First-principles data

Within rev-vdW-DF2, CH2C(O)CHC(CH2)O on Mo(111) is found to have a shortest C–Mo bond length between adsorbate and surface of 2.30 angstrom, a shortest O–Mo bond length between adsorbate and surface of 1.98 angstrom, a longest C–C bond in the adsorbed species of 1.47 angstrom and a longest C-O bond length in the adsorbate of 1.34 angstrom.